Computed values

Within HSE06 with spin-orbit coupling, In2TiCl6 (Fm-3m) is found to have an excess of the least direct gap over the band gap by HSE06 with spin-orbit coupling of 0.31 eV and a narrowing of HSE06's band gap by spin-orbit coupling of 0.00 eV. stannite copper cadmium tin selenide was studied in HSE06 with spin-orbit coupling, where its excess of the least direct gap over the band gap by HSE06 with spin-orbit coupling equals 0.00 eV and its narrowing of HSE06's band gap by spin-orbit coupling equals 0.07 eV. Within HSE06 with spin-orbit coupling, chalcopyrite LiGaTe2 (I-42d) is found to have an excess of the least direct gap over the band gap by HSE06 with spin-orbit coupling of 0.18 eV and a narrowing of HSE06's band gap by spin-orbit coupling of 0.26 eV. ZnInSnN3 (Cm) was studied in HSE06 with spin-orbit coupling, where its excess of the least direct gap over the band gap by HSE06 with spin-orbit coupling equals 0.00 eV and its narrowing of HSE06's band gap by spin-orbit coupling equals 0.00 eV. Within HSE06 with spin-orbit coupling, IrPSe (P213) is found to have an excess of the least direct gap over the band gap by HSE06 with spin-orbit coupling of 0.47 eV and a narrowing of HSE06's band gap by spin-orbit coupling of 0.04 eV. Bi₂Ge₂TeSe₂S₂ (P3̄m1, no. 164) was studied in HSE06 with spin-orbit coupling, where its excess of the least direct gap over the band gap by HSE06 with spin-orbit coupling equals 0.00 eV and its narrowing of HSE06's band gap by spin-orbit coupling equals 0.62 eV. Within HSE06 with spin-orbit coupling, PbSn2Br6 (C2/m) is found to have an excess of the least direct gap over the band gap by HSE06 with spin-orbit coupling of 0.22 eV and a narrowing of HSE06's band gap by spin-orbit coupling of 0.25 eV. Within HSE06 with spin-orbit coupling, BaAl4Te7 (Pmn21) is found to have an excess of the least direct gap over the band gap by HSE06 with spin-orbit coupling of 0.00 eV and a narrowing of HSE06's band gap by spin-orbit coupling of 0.19 eV. stannite CZTS was studied in HSE06 with spin-orbit coupling, where its excess of the least direct gap over the band gap by HSE06 with spin-orbit coupling equals 0.00 eV and its narrowing of HSE06's band gap by spin-orbit coupling equals 0.01 eV. Ba₃Hf₂O₇ (barium hafnium oxide) (I4/mmm, no. 139) was studied in HSE06 with spin-orbit coupling, where its excess of the least direct gap over the band gap by HSE06 with spin-orbit coupling equals 0.03 eV and its narrowing of HSE06's band gap by spin-orbit coupling equals 0.04 eV. CuAlGeS4 (Imma) was studied in HSE06 with spin-orbit coupling, where its excess of the least direct gap over the band gap by HSE06 with spin-orbit coupling equals 0.08 eV and its narrowing of HSE06's band gap by spin-orbit coupling equals 0.00 eV. Within HSE06 with spin-orbit coupling, CsPbBiF₆ (cesium lead bismuth fluoride) (P1̄, no. 2) is found to have an excess of the least direct gap over the band gap by HSE06 with spin-orbit coupling of 0.05 eV and a narrowing of HSE06's band gap by spin-orbit coupling of 0.69 eV.